According to G0W0 with spin-orbit coupling, MgHfO3 (R3c) has a calculated band gap of 7.65 eV.